When rhombohedral Ga2AlBAs4 (space group R3m) is calculated with PET-MAD-S 1.6 (machine-learned potential), the Hill shear modulus is 50.11 GPa, the Young's modulus (Voigt–Reuss–Hill average) is 123.4 GPa, the C11 is 142.6 GPa, the C12 is 43.53 GPa, the C13 is 34.23 GPa and the C33 is 180.6 GPa.
When orthorhombic Ag2Se (silver selenide) (space group Pnma) is calculated with PBEsol, the Hill shear modulus is 17.39 GPa, the Young's modulus (Voigt–Reuss–Hill average) is 48.67 GPa, the E − E(P212121) is 9.32 meV atom⁻¹, the ν_VRH is 0.400, the longitudinal wave velocity of the polycrystalline aggregate is 3.518 km/s and the transverse elastic wave velocity in the polycrystal is 1.438 km/s.
When tetragonal ordered CsMgP0.5As0.5 (space group P4mm) is calculated with PET-OMAD-S (machine-learned potential), the Hill shear modulus is 16.48 GPa, the Young's modulus (Voigt–Reuss–Hill average) is 39.60 GPa, the C11 is 58.23 GPa, the C12 is 9.08 GPa, the C13 is 13.22 GPa and the C33 is 24.80 GPa.
We ran LDA on monoclinic ordered CdBr0.75Cl1.25 (space group Pm) and found that its Hill shear modulus is 14.65 GPa, its Young's modulus (Voigt–Reuss–Hill average) is 38.73 GPa, its frequency of the highest optical mode at Γ in the computed cell is 247.8 cm-1, its E_mix (ref. CdBr2 and CdCl2, both R-3m) is 4.895 meV atom⁻¹ and its ν_VRH is 0.322.
We ran PET-OMat-S (machine-learned potential) on orthorhombic Fe6In5Pb (space group Immm) and found that its Hill shear modulus is 35.32 GPa, its Young's modulus (Voigt–Reuss–Hill average) is 92.13 GPa, its frequency of the highest optical mode at Γ in the computed cell is 252.7 cm-1, its E_mix (ref. FeIn and FePb, both P6/mmm) is -10.32 meV atom⁻¹, its ν_VRH is 0.304 and its longitudinal wave velocity of the polycrystalline aggregate is 3.876 km/s.
We ran PET-OMat-S (machine-learned potential) on tetragonal Y2IrPdC (space group P4/mmm) and found that its Hill shear modulus is 55.18 GPa, its Young's modulus (Voigt–Reuss–Hill average) is 143.4 GPa, its C11 is 195.3 GPa, its C12 is 47.50 GPa, its C13 is 52.54 GPa and its C33 is 448.9 GPa.
When trigonal LiCaZnF6 (space group P312) is calculated with PBEsol, the Hill shear modulus is 24.21 GPa, the Young's modulus (Voigt–Reuss–Hill average) is 64.48 GPa, the C11 is 91.95 GPa, the C12 is 50.46 GPa, the C13 is 50.53 GPa and the C33 is 87.90 GPa.
We ran PET-OMAD-S (machine-learned potential) on orthorhombic BaSrCaAs2 (space group Cmc2_1) and found that its Hill shear modulus is 17.47 GPa, its Young's modulus (Voigt–Reuss–Hill average) is 44.04 GPa, its ν_VRH is 0.260, its longitudinal wave velocity of the polycrystalline aggregate is 3.578 km/s, its transverse elastic wave velocity in the polycrystal is 2.037 km/s and its elastic Debye temperature θ_D is 210.7 K.